{"compound": "gas-phase dissociative electron attachment e⁻ + Zr(allyl)Cl3 → ZrCl3⁻ + allyl", "method": "B2GP-PLYP-D3(BJ)//ωB97X-D3(BJ)", "remark": "not checked against measurements; a ground state's spin is unsure; spin-contaminated", "thermochemical threshold energy at 0 K [eV]": 1.55}
{"compound": "third transition state in the aqueous cleavage of the Si-N bond of SiF3-NHSiH3 (a cluster model of silicon nitride) by H3PO4 with H3O⁺", "system": "3 further explicit waters, etchant at 1 mol/L, its parts already together, associative path; at this point: Si-O forms and H transfer", "method": "ωB97M-V/SMD//B3LYP-D4", "Si-N Wiberg bond order (bond to the leaving group)": 0.49, "intrinsic atomic orbital charge on the central Si [e]": 2.00, "intrinsic atomic orbital charge on the leaving N [e]": -0.95, "Si-O Wiberg bond order (forming bond)": 0.06}
{"compound": "hydroxylated (101) face of α-cristobalite (SiO2) bearing 4.9 Q³ silanols per nm²", "system": "etch step (*O)3Sn(OH) + HF(g) + H2O(g) → (*O)3SnF + H2O(g) + H2O(g) (HF replacing OH, with H2O as the proton's relay; Sn in place of the reacting Si atom), 1.63 nm² surface cell", "method": "rev-vdW-DF2//r²SCAN+rVV10", "remark": "r2SCAN+rVV10 missed its lab check on barriers; a barrierless path may exist; a higher saddle may lie on the way; the saddle covers only a later part of the step", "transition-state energy (relative to the separated reactants) [eV]": -1.23}
{"compound": "CH2NCCH/Ru(10-11)", "method": "detailed balance with unit sticking on rev-vdW-DF2", "remark": "this method missed its lab check on binding energies", "log10 of the desorption rate constant in s⁻¹ (200 °C)": -29.3, "log10 of the desorption rate constant in s⁻¹ (300 °C)": -20.8, "log10 of the desorption rate constant in s⁻¹ (400 °C)": -14.9}
{"compound": "reaction Pt(MeCp)(CH3)3* → Pt(cyclo[C(CH2)CHCHCHCH])(CH3)3* + H* on Si-terminated PtSi(011) (axes b < a < c)", "method": "rev-vdW-DF2", "remark": "this method puts whole depositions too far uphill; a pose with a barely broken bond is lower", "reaction energy (each species adsorbed separately) [eV]": -0.86}
{"compound": "solid form of Ga(C6H15N)Br3 containing the C6H15N moiety (SMILES CCN(CC)CC)", "system": "molecular crystal, space group Pna21, 4 formula units per primitive cell, hypothetical packing copied from the Al analogue, an ordered model of a disordered crystal", "method": "rev-vdW-DF2", "density [g/cm³]": 2.303, "shortest lattice constant [Å]": 7.433, "middle lattice constant [Å]": 11.993, "longest lattice constant [Å]": 13.287}
{"compound": "bare TiN(100) slab", "system": "reaction Ru(EtCp)(dmpd) → Ru(EtCp)* + dmpd* (Ru(EtCp)(dmpd) = (2,4-dimethylpentadienyl)(ethylcyclopentadienyl)ruthenium) at a full inhibitor layer of pyridine (bound by pyridine → C5H4N* + ½ H2; 4.5 per nm²), 1.78 nm² supercell", "method": "r²SCAN+rVV10", "remark": "not checked against measurements; from a constrained structure, not a true saddle; its electronic state is in doubt", "transition-state energy (relative to the separated reactants) [eV]": 8.27, "activation barrier (from the adsorbed state) [eV]": 8.91, "shift of the transition-state energy by the inhibitor (inhibited less uninhibited surface, each at its best site) [eV]": 8.19}
{"compound": "SnHgCa", "space_group": "P63mc", "system": "cell and coordinates from the r²SCAN meta-GGA", "method": "HSE06 hybrid DFT", "product ρλ of resistivity and mean free path (constant mean free path, along a) [×10⁻¹⁶ Ω m²]": 85.2, "product ρλ of resistivity and mean free path (constant mean free path, along c) [×10⁻¹⁶ Ω m²]": 199, "product ρλ of resistivity and mean free path (constant mean free path, from the conductivity's mean over directions) [×10⁻¹⁶ Ω m²]": 105}
{"compound": "amorphous In-Ga-Zn oxide (In:Ga:Zn = 3:1:1)", "system": "Ga atom (neighbours O at 1.87, 1.90, 1.91 and 2.18 Å; H at 1.63 Å; nearest metal Zn at 2.98 Å; 1.63 Å from the defect) at an O vacancy holding one H (charge -1; as H on metal; the missing O was bonded to 3 In and 1 Ga; nearest metals Ga at 1.7 Å, In at 2.4 Å, In at 2.6 Å, In at 2.9 Å and In at 3.4 Å)", "method": "r2SCAN meta-GGA", "remark": "such values missed their lab check; a learned potential made the glass; it may ionize in a larger cell; metals trap two of the electrons, and in HSE06 such forms are almost never as stable as charge +1; includes a lasting rearrangement of the glass", "quadrupole coupling C_Q of ⁷¹Ga [MHz]": -13.0, "field-gradient asymmetry η": 0.08}
{"compound": "gaseous CH3CH(CH3)NCH2", "system": "at 10 Pa with 100 Pa N2 as the bath gas", "method": "unimolecular rate theory on PBE0-D3(BJ)", "remark": "the same calculation in ωB97M-V missed its lab check on main-group rates; faster routes may be missing", "log10 of an upper bound on the total one-step unimolecular decomposition rate in s⁻¹ (100 °C)": -20.9, "log10 of an upper bound on the total one-step unimolecular decomposition rate in s⁻¹ (200 °C)": -12.3, "log10 of an upper bound on the total one-step unimolecular decomposition rate in s⁻¹ (300 °C)": -6.7, "log10 of an upper bound on the total one-step unimolecular decomposition rate in s⁻¹ (400 °C)": -2.8, "temperature at which an upper bound on the total one-step unimolecular decomposition rate reaches 0.01 s⁻¹ [°C]": 425}
{"compound": "interstitial H in a non-crystalline In-Ga-Zn mixed oxide (In:Ga:Zn = 1:3:6 by moles of metal)", "system": "site average, E_F at the conduction-band edge, referenced to ½H2", "method": "r2SCAN meta-GGA", "remark": "a learned potential made the glass; not checked against measurements; some of its traps are shallow in r2SCAN, and may ionise in a larger cell", "formation energy (charge -1) [eV]": 0.61}
{"compound": "unsaturated bond on a Si atom bonded to three C atoms, close to the interface of Al2O3 on 4H-SiC(0001)", "system": "0.8 Å into the 4H-SiC from interface 1, the Si face, (0001), of 4H-SiC against Al2O3, total charge 0, reaction: Si• + H2O → Si-OH + H", "method": "r2SCAN meta-GGA", "remark": "one path at one site in one model; an end point may not be fully relaxed; the path dips below its end; not checked against measurements", "reaction energy (final less initial state) [eV]": -0.49}